Calculated properties

Q: What does r2SCAN give for antipolar orthorhombic Pbca Hf₀.₅Zr₀.₅O₂ with cation fractions of 3.12% strontium and 6.25% tantalum (fully relaxed, single Zr₁₅Hf₁₄Ta₂SrO₆₄ SQS) (remark: not checked against measurements)?
A: The relative energy (polar Pca2_1 phase = 0) is -13.8 meV per formula unit.

Task: estimate the r2SCAN result for antipolar orthorhombic Pbca Hf₀.₅Zr₀.₅O₂ with cation fractions of 6.25% barium and 12.5% niobium (fully relaxed, single Hf₁₃Zr₁₃Nb₄Ba₂O₆₄ SQS) (remark: not checked against measurements).
Answer: relative energy (polar Pca2_1 phase = 0) -16.0 meV per formula unit

Task: estimate the LDA result for ZrO₂ in the monoclinic P21/c phase, Al substituting on 3.12% of cation sites and H on 1.56% of anion sites (fully relaxed, single Zr₃₁AlO₆₃H SQS) (remark: not checked against measurements).
Answer: relative energy (polar Pca2_1 phase = 0) -33.3 meV per formula unit

Task: estimate the LDA result for ZrO₂, tetragonal, S.G. P42/nmc, cation sites 3.12% Sr and 6.25% Nb (fully relaxed, single Zr₂₉Nb₂SrO₆₄ SQS) (remark: the same calculation in r2SCAN+rVV10 missed its lab check).
Answer: relative energy (polar Pca2_1 phase = 0) -7.6 meV per formula unit

Task: estimate the LDA result for Al/V co-substituted ZrO₂ (monoclinic, P21/c) with cation fractions of 3.12% and 3.12%, respectively (fully relaxed, single Zr₃₀AlVO₆₄ SQS) (remark: not checked against measurements).
Answer: relative energy (polar Pca2_1 phase = 0) -39.8 meV per formula unit

Task: estimate the PBEsol result for antipolar o-ZrO₂ (Pbca) with 12.5% Tm cation substitution compensated by 3.12% vacancies on the O sublattice (fully relaxed, single Zr₂₈Tm₄O₆₂ SQS) (remark: not checked against measurements).
Answer: relative energy (polar Pca2_1 phase = 0) -9.8 meV per formula unit

Task: estimate the PBEsol result for tetragonal (P42/nmc) HfO2 with Y on 3.12% of the cation sites and V on 3.12% of the cation sites (stress-free, one quasi-random Hf30YVO64 cell) (remark: the same calculation in r2SCAN+rVV10 missed its lab check; the tetragonal cell is distorted, and is tetragonal only on average).
Answer: relative energy (polar Pca2_1 phase = 0) 31.7 meV per formula unit

Task: estimate the r2SCAN result for the nonpolar Pbcn phase of Hf₀.₅Zr₀.₅O₂ with 3.12% cation-site La and 1.56% anion-site F substitution (fully relaxed, single Zr₁₆Hf₁₅LaO₆₃F SQS) (remark: not checked against measurements).
Answer: relative energy (polar Pca2_1 phase = 0) 41.6 meV per formula unit

Q: What does r2SCAN give for baddeleyite-type (P21/c) HfO₂ with La substituting 6.25% of the cations, dopant-compensating vacancies on 1.56% of the O sites and additional uncompensated vacancies on 3.12% of the O sites (fully relaxed, single Hf₃₀La₂O₆₁ SQS) (remark: not checked against measurements)?
A: The relative energy (polar Pca2_1 phase = 0) is -31.7 meV per formula unit.

Q: What does r²SCAN+rVV10 give for antipolar orthorhombic Pbca ZrO₂ with cation fractions of 6.25% barium and 12.5% tantalum (fully relaxed, single Zr₂₆Ta₄Ba₂O₆₄ SQS) (remark: not checked against measurements)?
A: The relative energy (polar Pca2_1 phase = 0) is -15.3 meV per formula unit.

Q: What does r²SCAN+rVV10 give for antipolar orthorhombic Pbca HfO₂ with cation fractions of 3.12% aluminum and 3.12% phosphorus (fully relaxed, single Hf₃₀AlPO₆₄ SQS) (remark: not checked against measurements; a more distorted form of the stress-free polar phase is lower)?
A: The relative energy (polar Pca2_1 phase = 0) is -4.3 meV per formula unit.

Q: What does PBEsol give for antipolar o-HfO₂ (Pbca) with 6.25% Tb cation substitution compensated by 1.56% vacancies on the O sublattice (fully relaxed, single Hf₃₀Tb₂O₆₃ SQS) (remark: not checked against measurements)?
A: The relative energy (polar Pca2_1 phase = 0) is -11.2 meV per formula unit.

Task: estimate the r²SCAN+rVV10 result for Hf₀.₅Zr₀.₅O₂, tetragonal, S.G. P42/nmc, cation sites 3.12% Ca and 3.12% W (fully relaxed, single Hf₁₅Zr₁₅CaWO₆₄ SQS) (remark: this method missed its lab check).
Answer: relative energy (polar Pca2_1 phase = 0) 34.6 meV per formula unit

Task: estimate the HSE06 on r²SCAN+rVV10 geometries result for HfO₂, tetragonal, S.G. P42/nmc, cation sites 3.12% Ba and 3.12% W (fully relaxed, single Hf₃₀BaWO₆₄ SQS) (remark: the same calculation in r2SCAN+rVV10 missed its lab check; the tetragonal cell is distorted, and is tetragonal only on average).
Answer: relative energy (polar Pca2_1 phase = 0) 36.1 meV per formula unit

Q: What does r²SCAN+rVV10 give for HfO₂ in the centrosymmetric orthorhombic Pbcn structure with yttrium and titanium substituting for 12.5% and 6.25% of the cations, respectively, and charge-balancing vacancies at 3.12% of the oxygen positions (fully relaxed, single Hf₂₆Y₄Ti₂O₆₂ SQS) (remark: not checked against measurements; the polar phase is strongly distorted)?
A: The relative energy (polar Pca2_1 phase = 0) is 117.1 meV per formula unit.

Q: What does LDA give for tetragonal (P42/nmc) Hf0.5Zr0.5O2 with Ba on 3.12% of the cation sites and Ta on 6.25% of the cation sites (stress-free, one quasi-random Zr15Hf14Ta2BaO64 cell) (remark: the same calculation in r2SCAN+rVV10 missed its lab check; the tetragonal cell is distorted, and is tetragonal only on average)?
A: The relative energy (polar Pca2_1 phase = 0) is 25.9 meV per formula unit.

Q: What does HSE06 on r²SCAN+rVV10 geometries give for La-V co-doped Pbcn HfO₂ (6.25 cat.% La, 6.25 cat.% V) (fully relaxed, single Hf₂₈La₂V₂O₆₄ SQS) (remark: not checked against measurements)?
A: The relative energy (polar Pca2_1 phase = 0) is -21.9 meV per formula unit.